Simulation summary

| formula | symmetry | system | theory | remark | result |
|---|---|---|---|---|---|
| Mn4Fe2Pd2Co3Ni | I4mm | - | r²SCAN | - | net magnetization 2.36 μ_B/atom |
| LuScCu2O2Se2 | P4mm | - | r²SCAN | - | length of lattice vector a 3.741 Å; unit-cell edge length c 8.732 Å |
| orthorhombic AgAlO2 | - | cobalt at the aluminum position, 1 of 8 replaced | mTASK | - | total spin moment m_s of the cell 3.99 Bohr magnetons; maximum local spin moment 3.080 Bohr magnetons |
| stannite-type Cu2CdSnS4 | - | tellurium at the cadmium position, 1 of 4 replaced | r²SCAN | - | length of lattice vector a 5.633 Å; unit-cell edge length c 10.90 Å; average of the 4 shortest interatomic distances from the doping site 2.830 Å; ΔV/V (per-atom volumes) 1.954 % |
| TiPtAu | I4mm | - | HISS+SOC | - | electronic density of states near the Fermi level (within about 0.2 eV) 0.277 states/eV per atom; mean Fermi speed 5.908 10⁵ m/s |
| Ga5AlNP5 | Pm | neutral vacant gallium site (site 5 of 5), 24 atoms per supercell | r²SCAN+D3(BJ) | doubtful: the moment doesn't fit the electron count, so bands are partly filled on this k-mesh | total spin moment m_s of the cell 2.005 Bohr magnetons; maximum local spin moment 0.410 Bohr magnetons |
| V5MoFe2 | I4/mmm | - | MACE-MPA-0 (machine-learned potential) | - | elastic constant C44 73.12 GPa; Hill-averaged Poisson ratio 0.338 |
| K2MgH4Cr2O10 | P-1 | selenium at the oxygen position (site 2 of 5), 1 of 20 replaced | RS-DDH | - | calculated largest energy gap near the Fermi level 4.403 eV; calculated occupied-unoccupied gap 4.403 eV |